WC run on In2Si2P3Br3, freestanding sheet (remark: doubtful) finished: ionization energy = 5.8 eV
DFT-PBEsol run on TaWCu2Rh2 (Imm2) finished: formation energy = 0.0 eV per atom
DFT (r2SCAN) run on CsRbMnCl4Br2 (I-4m2, #119) finished: electron effective mass = 0.82 electron masses
HSE06+D3 run on BiN2F5 (Immm, #71), using the SbN2F5 cell parameters finished: calculated smallest direct gap = 4.819 eV
r2SCAN+SOC run on Al5P4As (R-3m, #166) (remark: doubtful: it includes the strain energy of another functional's geometry) finished: formation energy = -0.4 eV per atom
PET-OMat-S (machine-learned potential) run on KTlZn2P2 (P-3m1, #164) finished: bulk modulus = 37 GPa
DFT-PBEsol run on Pb3MnBi2O9 (P-3m1, #164) finished: calculated band gap = 0.0 eV
DFT-PBEsol run on TiPtNi2Si4 (Pm, #6) finished: volume = 14 Å³ per atom
hybrid DFT (HSE06) run on InPb2 (I4/mmm) finished: volume = 30 Å³ per atom
DFT (r2SCAN) run on K4Na2SbBi (P-6m2, #187), ε_[1-100] = -3.6%, uniaxial finished: energy relative to the unstrained cell = 5.039 meV/atom, uniaxial stress, positive in tension = -1.182 GPa
SOGGA run on In6GaAsP2Sb4 (Cm, #8) finished: volume = 29 Å³ per atom
hybrid DFT (HSE06) run on Zn3SnHg2S6 (P1, #1), ε_[100] = -3.6%, uniaxial finished: calculated band gap = 1.1 eV
DFT-PBEsol run on Ti6MoFe (I4/mmm, #139), ε_[001] = +1.5%, uniaxial finished: volume = 15 Å³ per atom
SevenNet-0 (machine-learned potential) run on La4Au3Zn (Pmm2, #25) finished: shear modulus (Hill average) = 8.90 GPa, Young's modulus (Hill average) = 25.35 GPa, Poisson's ratio (Hill average) = 0.425, longitudinal speed of sound in a polycrystal = 2.756 km/s, transverse speed of sound in a polycrystal = 0.997 km/s, elastic Debye temperature = 110.9 K
DFT (r2SCAN) run on AgCu4CoSn2 (Pmm2, #25), under biaxial strain of +1% in the (010) plane finished: density of states within about 0.2 eV of the Fermi level = 0.302 states/eV per atom, spin polarisation near the Fermi level = -13.65 %, largest spin moment on one atom = 1.687 μB, energy relative to the unstrained cell = -9.519 meV/atom, mean in-plane stress, positive in tension = 0.876 GPa
DFT (r2SCAN) run on LiSc2BiO6 (R3), R3 order with 75% unlike pairs finished: energy relative to the R3 order with 100% unlike pairs = -18.25 meV/atom
hybrid DFT (HSE06) run on Rb2Au2SeS5 (C2, #5), using the K2Au2SeS5 cell parameters finished: mean distance to the nearest neighbour = 2.400 Å, mean distance from the Rb site to its first shell of neighbours = 3.471 Å
DFT-PBEsol run on FeNi2Ga (P4/mmm) finished: magnetic moment = 0.8 μB per atom; vs expt.: FeNi2Ga (orthorhombic martensite): saturation moment per atom 0.792 μB (5 K)
optPBE-vdW run on CaCd (Pnma, #62), using the CaZn cell parameters finished: density of states within about 0.2 eV of the Fermi level = 0.796 states/eV per atom
DFT-PBEsol run on ScGeBiTe4, freestanding sheet, biaxial strain ε∥ = +3% (remark: doubtful) finished: ionization energy = 5.8 eV
PET-OMat-S (machine-learned potential) run on CdMg5Te6 (P3m1, #156) finished: bulk modulus = 32 GPa
DFT (r2SCAN) run on monoclinic copper germanium sulfide, under biaxial strain of -2% in the (100) plane finished: hole mass (harmonic mean over directions) = 0.354 m_e, mean in-plane stress, positive in tension = -3.482 GPa
DFT (r2SCAN) run on Sn6TeSe (Pmm2, #25), under biaxial strain of +1.6% in the (010) plane finished: volume = 30 Å³ per atom
r2SCAN+D3(BJ) run on HfZr2S5Te (P1, #1), under biaxial strain of -1% in the (001) plane finished: hole mass (harmonic mean over directions) = 0.376 m_e, energy relative to the unstrained cell = 2.325 meV/atom, mean in-plane stress, positive in tension = -1.500 GPa